optB88-vdW//rev-vdW-DF2 predicts that the reaction Co(iPr-dad)2(g) + 2 SiH3N(CH3)2(g) → CoSi2(s) + 2 CH3NCH2(g) + 2 CH3CCH(g) + 3 C2H4(g) + 4 HCN(g) + 8 H2(g) (iPr-dad: 1,4-diisopropyl-1,4-diazabutadiene) (remark: this method missed its lab check, putting depositions too far uphill) has a reaction energy without zero-point or thermal corrections of 14.72 eV, a ΔrG at 200 °C, pi = 1 bar for every gas of 1.43 eV, a ΔrG at 300 °C, pi = 1 bar for every gas of -0.90 eV and a ΔrG at 400 °C, pi = 1 bar for every gas of -3.24 eV. rev-vdW-DF2 gives the reaction Al(CH3CH(CH2)CH3)3I* + Cu* → Al(CH3CH(CH2)CH3)2I* + Cu(CH3CH(CH2)CH3)* on Al/Cu-terminated η2-CuAl(001) (axes b < c < a) (remark: this method puts whole depositions too far uphill) a ΔE_rxn (species adsorbed separately) of -0.89 eV.